First-principles data

With ωB97M-V//ωB97X-D3(BJ), we obtain for the gas-phase dissociation Fe(C2Me2)(CO)3 → Fe(C2Me2)(CO)2 + CO (C2Me2: 2-butyne) (remark: not checked against measurements; the double hybrid and the other functionals disagree) a bond dissociation energy (BDE) at 0 K of 1.06 eV.
With rev-vdW-DF2, we obtain for an ordered monolayer of the thiol C4H10S (R-SH → RS* + ½ H2, R = butyl) on pristine Rh(111) (4.6 molecules/nm², 2 per cell) a n(gauche) for the tail bonds of 0 per cell, an average number of bonds to the surface of 2.5 per molecule and a mean bonding distance between sulfur in the molecule and rhodium in the surface of 2.38 Å.
With rev-vdW-DF2//r2SCAN+rVV10, we obtain for HfCl4 adsorbed on a full inhibitor layer of (dimethylamino)trimethylsilane (bound by SiMe3(NMe2) → SiC5H14N* + ½ H2; 2.0 per nm²), less one molecule per cell, on bare Mo(110) (1.54 nm² cell) (remark: not checked against measurements) an energy change on adsorption of the intact molecule (negative if bound) of -3.08 eV.
With r2SCAN+rVV10 on r2SCAN geometries, we obtain for Cu_i in amorphous Na2Si2O5 (averaged over cells with only the lowest-energy site of each counted) (remark: not checked against measurements; a learned potential made the glass) an E(+/2+) - E_VBM of 0.94 eV and an E(-/+) - E_VBM of 3.41 eV.
Calculations on the reaction [C8H10N]* + HfCp(NMe2)3 → NMe2* + [C8H10N]Hf(C5H5)(NMe2)2* (HfCp(NMe2)3 = (cyclopentadienyl)tris(dimethylamido)hafnium) at a full inhibitor layer of N,N-dimethylaniline (bound by PhNMe2 → C8H10N* + ½ H2; 1.9 per nm²) on bare Ru(0001) (1.57 nm² cell, gas at 10 Pa) with transition-state theory on rev-vdW-DF2//r2SCAN+rVV10 (remark: not checked against measurements; from a constrained structure, not a true saddle; with estimated vibrations) yield a log k (base 10, k in s⁻¹) for the surface reaction from the adsorbed state at 250 °C of -39.9.
Calculations on an O atom (neighbours Ga at 1.78 Å (which has 4 O), In at 2.07 Å (6 O), In at 2.36 Å (6 O); 2.98 Å from the defect) at an O vacancy holding two H (charge 0; as two H on metals; the missing O was bonded to 2 In and 1 Zn; nearest metals In at 2.0 Å, In at 2.4 Å, Zn at 3.2 Å, Ga at 3.3 Å and Ga at 3.6 Å) in InGaZnO4 in the amorphous state with DFT (r2SCAN) (remark: not checked against measurements; a learned potential made the glass; with the core hole its sign may differ) yield an O 1s binding energy shift in the initial-state approximation, relative to the O mean in the pristine film of -0.45 eV and an initial-state oxygen 1s core-electron binding energy minus that of the same atom without the defect of -0.52 eV.
With rev-vdW-DF2, we obtain for the band of the Ge-H stretch of GeH bonded to three Ge (9 modes per cell) on Ge(111), with one H on each top Ge atom (1.2 nm² cell) an average length of the bonds undergoing the stretching vibration of 1.560 Å.
With r2SCAN+rVV10//rev-vdW-DF2, we obtain for CH2CHCH* on Si-terminated C54-TiSi2(111) (remark: the same calculation in rev-vdW-DF2 missed its lab check) a ΔE_form (ref. CH4(g) and H2(g)) of 3.08 eV.
With r2SCAN+rVV10, we obtain for a free-standing (010) slab of polar orthorhombic (Pca21) ZrO2 with 6 cation layers (bulk P along [001], 1 surface oxygen per face per 27 Å² cell replaced, each by 2 chlorine atoms) (remark: not checked against measurements) a cation layer 1–2 spacing change vs. bulk (layer 1 at surface, avg. of both sides) of -0.6 %, a cation layer 2–3 spacing change vs. bulk (layer 1 at surface, avg. of both sides) of 0.2 % and a cation layer 3–4 spacing change vs. bulk (layer 1 at surface, avg. of both sides) of -0.3 %.
Calculations on a t-HfO2 (110) slab in vacuum (P42/nmc, 6 cation layers) (indexing cell: 3.6 × 3.6 × 5.2 Å, adsorbate: O (as peroxide), coverage per face: 1 O per 26 Å² cell) with HSE06 on r2SCAN+rVV10 geometries (remark: not checked against measurements; it may have no barrier to the lower form; only metastable; the k-mesh can miss a band edge) yield an Eea relative to the bulk conduction-band edge (mean of both sides) of 2.51 eV.
With DFT (r2SCAN), we obtain for an O atom (bonded to 4 Zn; 2.84 Å from the defect) at an O vacancy holding one H (charge +1; as H on metal; the missing O was bonded to 1 In and 3 Zn; nearest metals Zn at 1.9 Å, Zn at 2.0 Å, Zn at 2.1 Å, Zn at 2.7 Å and In at 3.0 Å) in amorphous In-Zn oxide (In:Zn = 1:1) (remark: such values missed their lab check; a learned potential made the glass; includes a lasting rearrangement of the glass) a ¹⁷O QCC (C_Q) of -2.06 MHz and a quadrupolar asymmetry of 0.59.
With LAK + Landauer transport, we obtain for the Σ33 (441)[1-10] symmetric tilt grain boundary in fcc Al (remark: the same calculation in r2SCAN missed its lab check) an area-normalized resistance of 0.343 fΩ m², a mean probability of electron backscattering at the interface of 31.5 % and a G/A (Landauer) of 0.9186 ×10¹⁵ S/m².
With a collision-limit estimate on ωB97M-V//PBE0-D3(BJ), we obtain for the gas-phase reaction Sn(nPr)Cl3 → SnCl3 + nPr (remark: not checked against measurements) a log10 of the upper-bound first-order rate constant (s⁻¹) in the high-pressure limit at 200 °C of -10.9, a log10 of the upper-bound first-order rate constant (s⁻¹) in the high-pressure limit at 300 °C of -5.5 and a log10 of the upper-bound first-order rate constant (s⁻¹) in the high-pressure limit at 400 °C of -1.7.
With LAK + Boltzmann transport with a constant mean free path, we obtain for CdI2-type NiTe2 (relaxed using the r2SCAN functional) (remark: not checked against measurements; without dispersion, so weakly bound layers or chains may lie too far apart) a transverse orbital magnetoresistance ratio averaged over three axes for field times mean free path of 100 T nm of 1.8 %, a transverse orbital magnetoresistance ratio averaged over three axes for field times mean free path of 1000 T nm of 49 %, a longitudinal orbital magnetoresistance Δρ/ρ at Bℓ = 100 T nm, averaged over three axes of 1.1 % and a longitudinal orbital magnetoresistance Δρ/ρ at Bℓ = 1000 T nm, averaged over three axes of 30 %.
Calculations on an O atom (bonded to 1 In and 3 Zn at 1.93 to 2.12 Å) in amorphous In-Ga-Zn oxide (In:Ga:Zn = 1:3:6) (defect-free, quenched sample 3) with HSE06 on r2SCAN geometries (remark: such values missed their lab check; a learned potential made the glass) yield a ¹⁷O QCC (C_Q) of 1.89 MHz.
With LAK on r2SCAN geometries, we obtain for an O atom (neighbours Ga at 1.87 Å (which has 4 O), Ga at 1.90 Å (4 O), Ga at 1.92 Å (4 O); 2.81 Å from the defect) at an O vacancy (charge 0; the missing O was bonded to 3 Ga; nearest metals Ga at 1.5 Å, Ga at 1.6 Å, Ga at 2.2 Å, Ga at 3.4 Å and Ga at 3.5 Å) in Ga2O3 in the amorphous state (remark: such values missed their lab check; a learned potential made the glass) a ¹⁷O QCC (C_Q) of 5.51 MHz and a quadrupolar asymmetry of 0.62.
With LC-ωPBE-D3(BJ)/SMD//B3LYP-D4, we obtain for the aqueous cleavage of the Si-O bond of Si(OH)3-OAs(OH)2 (a cluster model of arsenic-doped oxide) by acid hydrolysis with H3O⁺ (3 added explicit waters, c(etchant) = 1 mol/L, along the associative path) (remark: this method missed its lab check; probably too high, as the hydronium must stay beside the bond) an overall free-energy barrier ΔG‡ (25 °C, largest climb from the reactants or any earlier minimum) of 79.0 kJ mol⁻¹ and a log10 of the pseudo-first-order Eyring rate constant per bond in s⁻¹ at 25 °C and 1 mol/L etchant of -1.0.
Calculations on the ligand-exchange pathway from SiBr4 + Al(CH3)3 to SiBr3CH3 + Al(CH3)2Br in the gas phase with ωB97X-D3(BJ) yield a newly formed Si–C bond distance in product 1 of 1.84 Å, a Mayer bond index for the Si-C bond formed in the first product of 1.20, a q_Si (Hirshfeld, product 1) of 0.30 e, an Al-Br bond length in the second product (bond formed by the reaction) of 2.27 Å, a BO_Mayer(Al–Br) of the new bond in product 2 of 1.12 and a Hirshfeld atomic charge of Al in the second reaction product of 0.55 e.
Calculations on an interstitial Al impurity in hydrogenated silicon nitride dielectric (amorphous SiN:H, [H] = 20 at.%) (+3 charge state, Fermi level at the middle of the gap, averaged over supercells using the most stable site in each) with DD-PBE0 on r2SCAN geometries (remark: not checked against measurements; the glass is a bond-switching model; the guest binds to a flaw of the glass in some cells) yield a solution energy relative to a free Al atom of -1.42 eV.
With r2SCAN+rVV10//rev-vdW-DF2, we obtain for an adsorbed layer of NH2 on Si-terminated MnP-type RhSi(011), indexed with b < a < c (surface cell area 1.58 nm²) (remark: not checked against measurements; lies above a mixture of thinner and denser layers in rev-vdW-DF2) an integral formation energy per adsorbate at 6.3 nm⁻², NH3(g)/H2(g) references of -0.70 eV.
Calculations on one Ru atom adsorbed on F-covered TiN(111) (1 ML F at the positions of the next N plane) (reacted surface configurations included) with RPBE (remark: the same calculation in r2SCAN+rVV10 missed its lab check; it reacts with the surface, and a lower structure may well be missing; an idealized termination) yield a binding energy relative to the free atom (positive = bound) of 1.93 eV.
With r2SCAN+rVV10, we obtain for the etch step (*O)Si(OH)3 + H2O(g) → *OH + Si(OH)4(g) (H2O breaking the last Si-O back bond; once the site has reacted with 2 H2O) on SiO2 (amorphous, OH surface density 4.1/nm²) (initial d(Si-O) = 1.62, 1.63, 1.63, 1.63 Å at the reacting Si, 1.63 Å bond broken, cell area 1.45 nm²) (remark: one patch of a glass that a learned potential made; one site of one small amorphous model; the surface is metastable, as it has a lower form; charges from the smooth valence density) a Bader charge of the reacting Si atom at the transition state of 3.22 e and a Bader charge of the reacting H atom at the transition state of 0.66 e.
Calculations on monoclinic (P21/c) Hf0.5Zr0.5O2 with N on 6.25% of the anion sites and compensating vacancies on 3.12% of the O sites (stress-free, one quasi-random Hf16Zr16O58N4 cell) with hybrid DFT (HSE06) (remark: not checked against measurements) yield a computed VBM–CBM gap (counting any defect levels) of 4.49 eV.
Calculations on the reaction HCl(g) → HCl(surface, split or whole) on Si(100)-(2×1):H (one H on each dimer atom) after adsorbing 2.5 HCl per nm² (1.18 nm² surface cell) with HSE06//r2SCAN+rVV10 (remark: r2SCAN+rVV10 missed its lab check on metals; a rebuilt layer, which a real surface needn't reach) yield a cumulative average reaction energy up to this coverage, starting from zero of -0.75 eV and a mean energy change of the reaction on going from 1.7 nm⁻² to this coverage of -0.70 eV.
Calculations on silicon-terminated (110) surface of C49 ZrSi2, flat and clean (as-cut spacing of 0.52 Å from the top layer to the (Zr) layer below, primitive surface cell) with r2SCAN + Boltzmann transport (remark: this method missed its lab check on pure metals; a lower electronic state was found but not used) yield a diffuse scattering fraction 1 - p (0 for specular scattering) of 0.709, a surface-scattering contribution to the resistivity–thickness product per surface, thick-film limit, averaged over current directions of 40.36 μΩ cm nm, a surface-scattering contribution to the resistivity–thickness product per surface, thick-film limit, current along [001] of 22.84 μΩ cm nm, a surface-scattering contribution to the resistivity–thickness product per surface, thick-film limit, current along [1-10] of 58.05 μΩ cm nm, a fraction of drift momentum lost in electron scattering, 1 - p, before relaxation (0 if specular) of 0.686 and a surface-scattering contribution to the resistivity–thickness product per surface, thick-film limit, for fully diffuse scattering (p = 0) of 56.89 μΩ cm nm.
Calculations on single Ta atom on freestanding 1H-phase NbS2 monolayer with two S vacancies on opposite faces at nearest sites (at the transition state for crossing the sheet) with rev-vdW-DF2 yield a d⊥ from the sheet mid-plane of 1.20 Å, a q_Bader(Ta) of 0.70 e, a Ta magnetic moment (Hirshfeld) of 0.00 μB, a net spin moment of 0 μB, a shortest Ta-S distance of 2.37 Å and a shortest Ta-Nb distance of 2.70 Å.
Calculations on Li3Pd (space group Fm-3m) (r2SCAN structure) with LAK + Boltzmann transport with a constant mean free path (remark: the same calculation in r2SCAN missed its lab check) yield an apparent carrier concentration from the magnitude of the mean Hall coefficient at 295 K of 2.30 ×10²² cm⁻³ and a Hall mobility at 295 K normalized to a 1 nm mean free path of 2.04 cm2/V·s.
Calculations on the reaction Me-amd* → CH3NC(CH3)NCH2* + H* on Ni(111) (Me-amd: N,N'-dimethylacetamidinate) with optB88-vdW//rev-vdW-DF2 (remark: not checked against measurements) yield a surface reaction energy ΔE, each adsorbate in its own cell of -0.12 eV.
Calculations on nitrogen vacancy near the Si4O5N2/Si(001) interface (site in the amorphous Si4O5N2 film, 3.0 Å off interface 2, CN = 3 (Si)) with hybrid DFT (HSE06) (remark: one site in one model; this method missed its lab check) yield an isotropic 29Si hyperfine parameter at the most spin-polarized atom in charge state 0 of -1168.0 MHz.
With a collision-limit estimate on r2SCAN-D4//PBE0-D3(BJ), we obtain for the gas-phase reaction Cu(EtCp)2 → Cu(EtCp) + EtCp (remark: not checked against measurements; the functionals disagree widely) a log10 of the upper-bound first-order rate constant (s⁻¹) in the high-pressure limit at 200 °C of -7.5, a log10 of the upper-bound first-order rate constant (s⁻¹) in the high-pressure limit at 300 °C of -2.7 and a log10 of the upper-bound first-order rate constant (s⁻¹) in the high-pressure limit at 400 °C of 0.8.
Calculations on a pair of neutral Ti and Pd atoms in vacuum (most stable electronic state found within the spin-unrestricted approach) with scalar-relativistic r2SCAN yield an excess of α over β electrons at an interatomic distance of 0.7 Å of 2, an excess of α over β electrons at an interatomic distance of 0.8 Å of 2, an excess of α over β electrons at an interatomic distance of 0.9 Å of 2, an excess of α over β electrons at an interatomic distance of 1 Å of 2, an excess of α over β electrons at an interatomic distance of 1.1 Å of 2 and an excess of α over β electrons at an interatomic distance of 1.2 Å of 2.
Calculations on a freestanding [110]-oriented nanowire, 1.69 nm in diameter, of Ir (space group Fm-3m) (43 atoms in one repeat length) with PBEsol on rescaled r2SCAN geometries yield a Fermi-level DOS per atom of 1.22 states/(eV atom).